First-principles data

According to GGA-PBE, LiVCo2 [Fm-3m] has an average volume per atom of 11 Å³ per atom.

At the r2SCAN+rVV10 level, Cs₂PbSnTe₄ [I4̄2m, #121] shows a ρ of 5.60 g/cm^3, an energy relative to the most stable decomposition products of 13 meV atom⁻¹ and a cohesive energy of the solid of 3.04 eV per atom.

At the r2SCAN+U level, HgMo₂F₆ [Fm3̄m, #225] shows an average volume per atom of 16 Å³ per atom.

At the r²SCAN level, Ba₂Si₅N₈ [R3m, #160] shows a net magnetization of 0.0 μ_B/atom.

At the r2SCAN+rVV10 level, NiGeS [Pca2₁, #29] shows a net magnetization of 0.0 μ_B/atom.

According to r²SCAN, TlZnPO₄ [P2₁, #4] has an electronic contribution to the dielectric constant from r2SCAN of 3.28.

According to r2SCAN+D4, WO3 [P21/c] has a ΔEf of -2.3 eV per atom. In the lab, WO3 (monoclinic, P21/c) shows a formation enthalpy of -842.7 kJ/mol (298 K).

According to r²SCAN, CuCr2Se3Br [R-3m] has an average volume per atom of 21 Å³ per atom.

At the GGA-PBE level, K₄Ag₆Se₅ [Amm2, #38] shows a calculated band gap of 1.8 eV.

At the HSE level, ScAuSi [P6̄m2, #187] shows a calculated band gap of 0.0 eV.

According to GGA-PBEsol, CeOs₃B₂ [P6/mmm, #191] (compare: mixture) has a PBEsol equilibrium volume of 13.22 Å³ per atom and a PBEsol formation enthalpy ΔHf at 0 K of -0.352 eV per atom.

At the the Wannier-Mott model (on r2SCAN's masses and permittivity) level, Th₂O₃Se [P4/nmm, #129] (remark: by the Wannier-Mott model) shows a calculated excitonic binding energy entering the optical bandgap of 0.10 eV.

According to r²SCAN, LaPt₅Sb [R3̄m, #166] has a ρ of 15.59 g/cm^3, an energy relative to the most stable decomposition products of 34 meV atom⁻¹, a cohesive energy of the solid of 5.75 eV per atom and a Fermi-level density of states of 0.38 per eV per atom.

According to r²SCAN, BaCuF₅ [C2/c, #15] has a ΔEf of -2.8 eV per atom.

According to r²SCAN, K₂LiAlF₆ [P3̄m1, #164] has a ρ of 3.08 g/cm^3, an energy relative to the most stable decomposition products of -32 meV atom⁻¹ and a cohesive energy of the solid of 4.71 eV per atom. When K2LiAlF6 (high-temperature form, P3m1) is measured, the density is 2.996 g/cm³ (single crystal, directly measured density).

At the r2SCAN+U level, NaScV₃O₅ [P2/m, #10] shows a calculated band gap of 1.6 eV.